DFT results

Pd substituting for one Rh atom at a depth of 4.0 Å in Rh(110) was studied in RPBE on rescaled rev-vdW-DF2 geometries (remark: the same calculation in rev-vdW-DF2 missed its lab check on pure metals), where its substitutional energy of Pd at the Rh site (μ_Pd and μ_Rh from the pure solids) equals 0.28 eV and its segregation energy relative to the equivalent site 5.2 Å below the surface (negative if this site is favored) equals -0.01 eV.

Y-doped ferroelectric HfO<sub>2</sub> (Pca21, 6.25% cation substitution, 1.56% of O sites vacant for charge compensation) with dopants filling adjacent (001) cation planes one after another (polarization flipped uniformly in a stress-free Hf<sub>30</sub>Y<sub>2</sub>O<sub>63</sub> cell, polar layers and nonpolar spacers trading roles) was studied in DFT (LDA) (remark: not checked against measurements), where its reaction energy of polarization switching, E<sub>final</sub> − E<sub>initial</sub>, without dopant rearrangement equals 14.1 meV per formula unit and its P<sub>sp</sub> (half the switching charge along c) equals 52.1 μC/cm².

the reaction N2O* → N2* + O* on Mo(110) precovered with 8.9 Cl per nm² (1.12 nm² cell) was studied in rev-vdW-DF2 (remark: this method missed its lab check on clean surfaces' barriers; the barrier may be far too high, as the path may not begin at the reactant's lowest pose; the layer rearranges into a higher form than its reference, and a lower one may exist), where its apparent activation barrier, referenced to the gas-phase reactant equals -0.59 eV.

The reaction Al-O + HCl → Al-Cl + H-O of one molecule with one Al-O bond in Al<sub>2</sub>SiO<sub>5</sub> in the amorphous state (one typical site: 1.75 Å bond, attacked Al with 4 O neighbors, leaving O with 1 Si and 2 Al neighbors, angles to the bond 116° and 150°) was studied in rev-vdW-DF2 on r2SCAN+rVV10 geometries (remark: barely checked against measurements; a learned potential made the glass; probably about 0.2 eV too low, to judge by coupled cluster on molecules; the search is unsure in glasses with a metal; the attacked bond doesn't fully break; a higher saddle may lie on the way), where its relative TS energy ΔE<sub>TS</sub> (w.r.t. the gas-phase reactant and guest-free glass) equals 4.01 eV and its E<sub>act</sub> with respect to the molecule's most favorable state next to the bond equals 0.49 eV.

Within r2SCAN ΔSCF on r2SCAN+rVV10 geometries, an N atom (in C12H29N3Ta; bonded to 2 C and Ta, and to Ti of the surface) of the adsorbed product of the step Ta(NtBu)(NEt2)3 → Ta(NtBu)(NEt2)2* + NEt2* on clean (100)-oriented TiN surface (θ = 0.86 nm⁻²) (remark: its lab check passed, but had no case like this; the product may have lower forms; the hole is probably overscreened in this small cell) is found to have a binding energy of the N 1s photoemission line (zero at the Fermi level, calibrated using one measured line) of 399.20 eV, a N 1s binding energy shift relative to the substrate peak of 1.98 eV and a final-state relaxation term in BE(N 1s) − BE(substrate N 1s) of 0.95 eV.

Within PBEsol ΔSCF on r2SCAN+rVV10 geometries, a surface O atom (bonded to H and Si, and to Zn of the adsorbate; 0.1 Å below the adsorbate-free surface's top heavy atom) beside reacted ZnEt2 (split into C2H5Zn (on Ge and O) and C2H5 (on Si)) on (OH + H)/Si<sub>0.5</sub>Ge<sub>0.5</sub>(100) (Si–OH and Ge–H on each dimer, alternate sides of the row) (θ = 0.82 nm⁻²) (remark: its lab check passed, but had no case like this; one random arrangement of the alloy; other products may be lower) is found to have an O 1s core ionization energy (relative to the vacuum level of the surface with no adsorbate, calibrated using one experimental peak) of 537.02 eV.

Within DFT-r2SCAN, substitutional Hf on the W site in amorphous W<sub>64</sub>B<sub>20</sub>N<sub>16</sub> (unweighted average over sites) (remark: not checked against measurements; a learned potential made the glass) is found to have a substitutional defect formation energy (bulk Hf and bulk W reservoirs) of -0.64 eV.

Within r2SCAN on r2SCAN+rVV10 geometries, a C atom (bonded to 3 H and C; one of 5 alike) of intact adsorbed Nb(OEt)5 on hydroxylated α-Al<sub>2</sub>O<sub>3</sub>(0001) surface with 15.3 bridging OH groups per nm² (θ = 0.73 nm⁻²) is found to have a ground-state Bader charge of C of 0.03 e, a q<sub>Bader</sub>(C) with the core hole (hole charge included) of -1.10 e, a ΔN<sub>Bader</sub> of the adsorbate (core-hole state minus ground state, overestimates charge transfer) of 0.08 and an initial-state C 1s CLS range over like atoms (max − min) of 0.28 eV.

Within r2SCAN+rVV10 with HSE06 band edges, a carbon interstitial defect (C<sub>i</sub>) in GaAlSb<sub>2</sub> in P-4m2 (atomically ordered alloy) (remark: a lower state may be missing; spin-orbit coupling matters here, and is left out; a charge may not be stable) is found to have a transition level ε(−/0) measured from the VBM of 0.90 eV and a transition level ε(−/0) measured down from the CBM of 0.19 eV.

Within r2SCAN+rVV10//rev-vdW-DF2, BH<sub>3</sub>* + Cl* → BH<sub>2</sub>* + HCl* over Ir(111) at an Cl precoverage of 7.8 per nm² (cell cross-section 1.03 nm^2) (remark: the same calculation in rev-vdW-DF2 missed its lab check on clean surfaces' barriers; the layer rearranges into a higher form than its reference, and a lower one may exist; an adsorbed state may be short-lived; the search may have missed a lower arrangement of the layer; further bonds break past the saddle) is found to have a reverse activation energy relative to the separately adsorbed products of 0.85 eV.

Within r2SCAN + T-matrix and Boltzmann transport, a silicon interstitial defect (Si<sub>i</sub>) in alpha-Ga<sub>2</sub>O<sub>3</sub> (defect charge +4, conc. 1E20 cm-3, w/o free-carrier scattering, directional avg.) (remark: this method missed its lab check on dopants that give free carriers; the defect's scattering is probably a little low) is found to have a lattice thermal conductivity at 300 K with a boundary scattering length of 20 nm of 4.68 W/m-K, a lattice thermal conductivity at 300 K with a boundary scattering length of 100 nm of 6.64 W/m-K and a lattice thermal conductivity at 300 K with a boundary scattering length of 1000 nm of 9.58 W/m-K.

Within DFT-HSE06, the sulfur-platinum pair (S<sub>Si</sub>–Pt<sub>Si</sub>) in diamond cubic Si in Fd-3m (minimum-energy configuration at every charge state) is found to have a charge-state +1 relaxation volume, Fermi level pinned to the valence band edge of -4.2 Å³, a relaxation volume at charge +1, Fermi level at the bottom of the conduction band of -7.1 Å³, a lower bound over defect orientations of the formation energy change per unit tensile biaxial strain in the (001) plane, charge +1, Fermi level at VBM of -17 meV/%, a largest (most positive) strain derivative of the formation energy among defect orientations, (001) biaxial tension, charge state +1, Fermi level at the valence band maximum of 58 meV/%, a rate of change of the formation energy with uniaxial-stress tensile strain along [110], q = +1, Fermi energy at the valence band edge, lowest value over orientations of -34 meV/% and a max. dE_f/dε over orientations (uniaxial stress ∥ [110], tensile ε > 0, q = +1, E<sub>F</sub> = E<sub>VBM</sub>) of 88 meV/%.